Calculated properties

Q: What does GGA-PBEsol give for CdHg2Te3 in Imm2, No. 44 ((001) biaxial strain, ε∥ = +2.4%, ε⊥ = 0)?
A: The mean nearest-neighbour (NN) spacing is 2.862 angstrom, the minimum first-shell coordination distance d_min of Cd is 2.860 angstrom and the largest Cd–ligand distance in the first coordination shell is 2.862 angstrom.

Task: estimate the r²SCAN result for GeC5Si2 in Cm, No. 8 (ε = +2% along [100], all other strain components zero).
Answer: mean nearest-neighbour (NN) spacing 1.754 angstrom, minimum first-shell coordination distance d_min of C 1.587 angstrom and largest C–ligand distance in the first coordination shell 2.021 angstrom

Q: What does GGA-PBEsol give for Cd4Se3S in Pm-3m, No. 221 ((001) biaxial strain, ε∥ = +2%, ε⊥ = 0)?
A: The mean nearest-neighbour (NN) spacing is 2.783 angstrom, the minimum first-shell coordination distance d_min of Cd is 2.783 angstrom and the largest Cd–ligand distance in the first coordination shell is 2.839 angstrom.

Task: estimate the GGA-PBEsol result for SnGeSi2O8 in Imm2 (+2% biaxial strain in the (010) plane, other dimensions held).
Answer: mean nearest-neighbour (NN) spacing 1.827 angstrom, minimum first-shell coordination distance d_min of O 1.779 angstrom and largest O–ligand distance in the first coordination shell 2.043 angstrom

Q: What does r²SCAN give for Ta5NbV2C8 in P2/m (+1.5% uniaxial strain along [100], other dimensions held)?
A: The mean nearest-neighbour (NN) spacing is 2.188 angstrom, the minimum first-shell coordination distance d_min of Nb is 2.208 angstrom and the largest Nb–ligand distance in the first coordination shell is 2.233 angstrom.

Q: What does PBE+D3(BJ) give for ZrPtS2Se2 in P-3m1, No. 164 ([1-100]–[11-20] shear strain: +6.75%)?
A: The mean nearest-neighbour (NN) spacing is 2.509 angstrom, the minimum first-shell coordination distance d_min of Se is 2.474 angstrom and the largest Se–ligand distance in the first coordination shell is 2.699 angstrom.

Task: estimate the GGA-PBE result for 2H delafossite CuInO2 ((0001) biaxial strain, ε∥ = +3.6%, ε⊥ = 0).
Answer: mean nearest-neighbour (NN) spacing 1.965 angstrom, minimum first-shell coordination distance d_min of Cu 1.864 angstrom and largest Cu–ligand distance in the first coordination shell 1.864 angstrom

Task: estimate the r²SCAN result for HfZrO4 in P2_12_12, No. 18 (remark: doubtful).
Answer: mean nearest-neighbour (NN) spacing 2.038 angstrom